DFT results

According to PET-MAD-S 1.6 (machine-learned potential), LiLaO2 [R-3m] has a lowest Γ-point phonon frequency excluding acoustic modes (imaginary reported as negative) of 166.7 cm-1.

According to GGA-PBEsol, Mo2GaC [R3m] has a direction-averaged resistivity scaling figure of merit (ρ0λ) of 10.96 10⁻¹⁶ Ω m², a bulk resistivity × MFP, basal plane of 8.884 10⁻¹⁶ Ω m², an out-of-plane (c-axis) ρλ product of 20.53 10⁻¹⁶ Ω m², a Poisson's ratio νH in the Hill approximation of 0.262, a longitudinal sound speed in the polycrystalline material of 6.537 km/s and a vt (polycrystal) of 3.712 km/s.

According to TPSSh, InGeCrF6 [P3] (under uniaxial strain of +1.5% in the [11-20] direction, other dimensions fixed) has a largest atomic spin magnetic moment of 2.848 μB.

At the GGA-PBEsol level, NbRuMo2 [P4/mmm] shows a direction-averaged resistivity scaling figure of merit (ρ0λ) of 6.909 10⁻¹⁶ Ω m², a bulk resistivity × MFP, basal plane of 7.307 10⁻¹⁶ Ω m², an out-of-plane (c-axis) ρλ product of 6.230 10⁻¹⁶ Ω m², a Poisson's ratio νH in the Hill approximation of 0.340, a longitudinal sound speed in the polycrystalline material of 6.101 km/s and a vt (polycrystal) of 3.002 km/s.